LAK run on TlMg2Li (Fm-3m), r2SCAN-relaxed structure (remark: the lattice has imaginary phonons at 295 K in one or more functionals) finished: ballistic conductance per area (across the (001) plane) = 0.346 ×10¹⁵ S/m², ballistic conductance per area (across the (110) plane) = 0.349 ×10¹⁵ S/m², ballistic conductance per area (across the (111) plane) = 0.347 ×10¹⁵ S/m²
RPBE run on GaAu2Mg (P63/mmc) (remark: not checked against measurements) finished: ballistic conductance per area (across the (0001) plane) = 0.319 ×10¹⁵ S/m², ballistic conductance per area (across the (10-10) plane) = 0.594 ×10¹⁵ S/m², ballistic conductance per area (across the (11-20) plane) = 0.571 ×10¹⁵ S/m², ballistic conductance per area (across the (10-11) plane) = 0.562 ×10¹⁵ S/m², ballistic conductance per area (mean over all planes) = 0.509 ×10¹⁵ S/m²
DFT-PBEsol run on EuGe2-type SrGe2, r2SCAN-relaxed structure finished: ballistic conductance per area (across the (0001) plane) = 0.0739 ×10¹⁵ S/m², ballistic conductance per area (across the (10-10) plane) = 0.128 ×10¹⁵ S/m², ballistic conductance per area (across the (11-20) plane) = 0.129 ×10¹⁵ S/m², ballistic conductance per area (across the (10-11) plane) = 0.113 ×10¹⁵ S/m²
LAK run on Rh5Ti3 (Pbam), after r2SCAN structural relaxation, unit cell with c < a < b finished: ballistic conductance per area (across the (001) plane) = 0.411 ×10¹⁵ S/m², ballistic conductance per area (across the (100) plane) = 0.354 ×10¹⁵ S/m², ballistic conductance per area (across the (010) plane) = 0.442 ×10¹⁵ S/m², ballistic conductance per area (across the (110) plane) = 0.372 ×10¹⁵ S/m², ballistic conductance per area (across the (101) plane) = 0.379 ×10¹⁵ S/m², ballistic conductance per area (across the (011) plane) = 0.412 ×10¹⁵ S/m²
LAK run on GaPtLi2 (F-43m), r2SCAN-relaxed structure finished: ballistic conductance per area (across the (001) plane) = 0.905 ×10¹⁵ S/m², ballistic conductance per area (across the (110) plane) = 0.859 ×10¹⁵ S/m², ballistic conductance per area (across the (111) plane) = 0.853 ×10¹⁵ S/m²
LAK run on Bi3Se4 (R-3m), r2SCAN structure (remark: without dispersion, so weakly bound layers or chains may lie too far apart) finished: ballistic conductance per area (across the (0001) plane) = 0.112 ×10¹⁵ S/m², ballistic conductance per area (across the (10-10) plane) = 0.270 ×10¹⁵ S/m², ballistic conductance per area (across the (11-20) plane) = 0.280 ×10¹⁵ S/m², ballistic conductance per area (across the (10-11) plane) = 0.268 ×10¹⁵ S/m²
RPBE run on orthorhombic MoB (remark: not checked against measurements) finished: ballistic conductance per area (across the (111) plane) = 1.04 ×10¹⁵ S/m², ballistic conductance per area (mean over all planes) = 1.03 ×10¹⁵ S/m²
LAK run on filled skutterudite Os4LaSb12, r2SCAN-relaxed structure finished: ballistic conductance per area (across the (001) plane) = 0.188 ×10¹⁵ S/m², ballistic conductance per area (across the (110) plane) = 0.198 ×10¹⁵ S/m², ballistic conductance per area (across the (111) plane) = 0.205 ×10¹⁵ S/m²
LAK run on A15 Mo3Ge (Pm-3n) (remark: not checked against measurements) finished: ballistic conductance per area (across the (001) plane) = 0.825 ×10¹⁵ S/m², ballistic conductance per area (across the (110) plane) = 0.788 ×10¹⁵ S/m², ballistic conductance per area (across the (111) plane) = 0.788 ×10¹⁵ S/m², ballistic conductance per area (mean over all planes) = 0.800 ×10¹⁵ S/m²
TASK run on D022 TaAl3 (I4/mmm), tetragonal D0_22-ordered, space group I4/mmm (No. 139) (remark: not checked against measurements) finished: ballistic conductance per area (across the (001) plane) = 0.120 ×10¹⁵ S/m², ballistic conductance per area (across the (100) plane) = 0.111 ×10¹⁵ S/m², ballistic conductance per area (across the (110) plane) = 0.108 ×10¹⁵ S/m², ballistic conductance per area (across the (101) plane) = 0.117 ×10¹⁵ S/m², ballistic conductance per area (across the (111) plane) = 0.113 ×10¹⁵ S/m², ballistic conductance per area (mean over all planes) = 0.118 ×10¹⁵ S/m²
r2SCAN + SOC run on CsCl-type HgCa, r2SCAN-relaxed structure finished: ballistic conductance per area (across the (001) plane) = 0.516 ×10¹⁵ S/m², ballistic conductance per area (across the (110) plane) = 0.619 ×10¹⁵ S/m², ballistic conductance per area (across the (111) plane) = 0.684 ×10¹⁵ S/m²
DFT-PBEsol run on Ru3LuB2 (P6/mmm), r2SCAN-relaxed structure finished: ballistic conductance per area (across the (0001) plane) = 0.767 ×10¹⁵ S/m², ballistic conductance per area (across the (10-10) plane) = 0.571 ×10¹⁵ S/m², ballistic conductance per area (across the (11-20) plane) = 0.569 ×10¹⁵ S/m², ballistic conductance per area (across the (10-11) plane) = 0.734 ×10¹⁵ S/m²